First-principles data

We ran PET-MAD-S 1.6 (machine-learned potential) on Ta2Ti2CN3 in Pmm2 and found that its shear modulus (Hill average) is 154.1 GPa, its Young's modulus (Hill average) is 389.1 GPa, its Poisson's ratio (Hill average) is 0.263, its longitudinal speed of sound in a polycrystal is 6.797 km/s, its transverse speed of sound in a polycrystal is 3.856 km/s and its elastic Debye temperature is 587.6 K. When Na₂MgSiO₄ in C222₁, #20 is calculated with MACE-MPA-0 (machine-learned potential), the shear modulus (Hill average) is 32.41 GPa, the Young's modulus (Hill average) is 83.85 GPa, the Poisson's ratio (Hill average) is 0.293, the longitudinal speed of sound in a polycrystal is 6.644 km/s, the transverse speed of sound in a polycrystal is 3.592 km/s and the elastic Debye temperature is 502.3 K. We ran MACE-MPA-0 (machine-learned potential) on HgY in Pm-3m, #221 and found that its shear modulus (Hill average) is 23.63 GPa, its Young's modulus (Hill average) is 62.99 GPa, its elastic constant C11 is 83.22 GPa, its elastic constant C12 is 52.51 GPa, its elastic constant C44 is 31.56 GPa and its Poisson's ratio (Hill average) is 0.333. When CoNiCu in Imm2, #44 is calculated with EAM (force field), the shear modulus (Hill average) is 71.32 GPa, the Young's modulus (Hill average) is 186.6 GPa, the Poisson's ratio (Hill average) is 0.308, the longitudinal speed of sound in a polycrystal is 5.373 km/s, the transverse speed of sound in a polycrystal is 2.830 km/s and the elastic Debye temperature is 420.3 K. When Hg₂ZnN₂ in I4/mmm, #139 is calculated with PET-MAD-S 1.6 (machine-learned potential), the shear modulus (Hill average) is 21.99 GPa, the Young's modulus (Hill average) is 61.04 GPa, the elastic constant C11 is 160.8 GPa, the elastic constant C12 is 82.52 GPa, the elastic constant C13 is 52.54 GPa and the elastic constant C33 is 132.5 GPa. When CoNiSnSi in P4mm, #99 is calculated with PET-OMat-S (machine-learned potential), the shear modulus (Hill average) is 36.30 GPa, the Young's modulus (Hill average) is 99.87 GPa, the elastic constant C11 is 162.1 GPa, the elastic constant C12 is 148.8 GPa, the elastic constant C13 is 112.0 GPa and the elastic constant C33 is 149.8 GPa. When Ba₂SrNb₃O₉ in P-3m1, #164 is calculated with SevenNet-l3i5 (machine-learned potential), the shear modulus (Hill average) is 74.53 GPa, the Young's modulus (Hill average) is 194.8 GPa, the elastic constant C11 is 263.6 GPa, the elastic constant C12 is 112.9 GPa, the elastic constant C13 is 129.7 GPa and the elastic constant C33 is 244.2 GPa. When CdCo₃O₄ in Pm-3m, #221 is calculated with PET-OMat-S (machine-learned potential) (remark: not the ground state), the shear modulus (Hill average) is 58.04 GPa, the Young's modulus (Hill average) is 154.4 GPa, the elastic constant C11 is 223.6 GPa, the elastic constant C12 is 115.0 GPa, the elastic constant C44 is 60.67 GPa and the Poisson's ratio (Hill average) is 0.330. When GaAlAs2 in P-4m2 is calculated with AM05, the shear modulus (Hill average) is 42.09 GPa and the Young's modulus (Hill average) is 105.1 GPa. We ran SevenNet-l3i5 (machine-learned potential) on NiMo in P4/mmm, #123 and found that its shear modulus (Hill average) is 57.19 GPa and its Young's modulus (Hill average) is 160.7 GPa. When Cs2AgYF6 in Fm-3m is calculated with SevenNet-l3i5 (machine-learned potential), the shear modulus (Hill average) is 11.41 GPa, the Young's modulus (Hill average) is 31.04 GPa, the elastic constant C11 is 52.16 GPa, the elastic constant C12 is 29.68 GPa, the elastic constant C44 is 11.52 GPa and the Poisson's ratio (Hill average) is 0.361. When NbWCo4 in P-6m2 is calculated with PET-OMat-S (machine-learned potential), the shear modulus (Hill average) is 98.56 GPa, the Young's modulus (Hill average) is 256.5 GPa, the elastic constant C11 is 378.6 GPa, the elastic constant C12 is 142.9 GPa, the elastic constant C13 is 135.1 GPa and the elastic constant C33 is 351.7 GPa. When tin disulfide (SnS₂) in Fd-3m, #227 is calculated with PET-MAD-S 1.6 (machine-learned potential), the shear modulus (Hill average) is 28.52 GPa, the Young's modulus (Hill average) is 71.23 GPa, the elastic constant C11 is 72.45 GPa, the elastic constant C12 is 34.60 GPa, the elastic constant C44 is 37.55 GPa and the Poisson's ratio (Hill average) is 0.249. When ordered PdSi₀.₂₅Ge₀.₇₅ in Pm, #6 is calculated with PET-OMat-S (machine-learned potential), the shear modulus (Hill average) is 44.07 GPa, the Young's modulus (Hill average) is 118.5 GPa, the Poisson's ratio (Hill average) is 0.344, the longitudinal speed of sound in a polycrystal is 4.646 km/s, the transverse speed of sound in a polycrystal is 2.266 km/s and the elastic Debye temperature is 299.2 K. When ε-molybdenum trioxide is calculated with r2SCAN+rVV10, the shear modulus (Hill average) is 49.41 GPa, the Young's modulus (Hill average) is 116.9 GPa, the energy relative to the Pnma structure is 0.03 meV/atom and the Poisson's ratio (Hill average) is 0.183. We ran PET-OMAD-S+D3(BJ) (machine-learned potential) on ZrPCl in P3m1, #156 and found that its shear modulus (Hill average) is 23.64 GPa, its Young's modulus (Hill average) is 58.41 GPa, its elastic constant C11 is 107.2 GPa, its elastic constant C12 is 27.45 GPa, its elastic constant C13 is 10.97 GPa and its elastic constant C33 is 48.19 GPa.